Simulation summary

DFT (r2SCAN) predicts that Al7BN8 (Cm) (at 300 K) has a cubic force at classical thermal amplitudes (% of harmonic) of 11 and a 4ph percentage of the scattering rate of heat-carrying modes of 3.

r2SCAN+U gives FeAu3O6 (C2/m) (at 600 K) a cubic force at classical thermal amplitudes (% of harmonic) of 19, a 4ph percentage of the scattering rate of heat-carrying modes of 15 and a percentage of κ_lat carried by phonon coherences of 4.

r2SCAN+rVV10 gives IrAsS4 (C2/m) (at 600 K) a cubic force at classical thermal amplitudes (% of harmonic) of 18, a 4ph percentage of the scattering rate of heat-carrying modes of 7 and a percentage of κ_lat carried by phonon coherences of 1.

DFT (r2SCAN) predicts that CuU3O10 (P-1) (at 600 K) has a cubic force at classical thermal amplitudes (% of harmonic) of 23, a 4ph percentage of the scattering rate of heat-carrying modes of 18 and a percentage of κ_lat carried by phonon coherences of 22.

DFT (r2SCAN) gives Nd3MnGaS7 (P63) (at 300 K) a cubic force at classical thermal amplitudes (% of harmonic) of 18, a 4ph percentage of the scattering rate of heat-carrying modes of 4 and a percentage of κ_lat carried by phonon coherences of 12.

r2SCAN+U predicts that Sr2MnAsO6 (I4/m) (at 300 K) has a cubic force at classical thermal amplitudes (% of harmonic) of 14, a 4ph percentage of the scattering rate of heat-carrying modes of 10 and a percentage of κ_lat carried by phonon coherences of 9.

DFT (r2SCAN) gives SrCa4P8 (C2/m) (at 300 K) a cubic force at classical thermal amplitudes (% of harmonic) of 18, a 4ph percentage of the scattering rate of heat-carrying modes of 7 and a percentage of κ_lat carried by phonon coherences of 4.

r2SCAN+U gives NiMn2O4 (Imma) (at 300 K) a cubic force at classical thermal amplitudes (% of harmonic) of 16, a 4ph percentage of the scattering rate of heat-carrying modes of 3 and a percentage of κ_lat carried by phonon coherences of 2.

DFT (r2SCAN) predicts that AgSbTeO6 (P-31c) (at 300 K) has a cubic force at classical thermal amplitudes (% of harmonic) of 13, a 4ph percentage of the scattering rate of heat-carrying modes of 18 and a percentage of κ_lat carried by phonon coherences of 6.

r2SCAN+rVV10 gives Ba2CaIn2P4 (C2/m) (at 300 K) a cubic force at classical thermal amplitudes (% of harmonic) of 20, a 4ph percentage of the scattering rate of heat-carrying modes of 8 and a percentage of κ_lat carried by phonon coherences of 5.

DFT (r2SCAN) predicts that Mg4ZrN4 (P-1) (at 300 K) has a cubic force at classical thermal amplitudes (% of harmonic) of 14, a 4ph percentage of the scattering rate of heat-carrying modes of 11 and a percentage of κ_lat carried by phonon coherences of 8.

DFT (r2SCAN) gives CaCoN (P42/mmc) (at 300 K) a cubic force at classical thermal amplitudes (% of harmonic) of 16, a 4ph percentage of the scattering rate of heat-carrying modes of 6 and a percentage of κ_lat carried by phonon coherences of 2.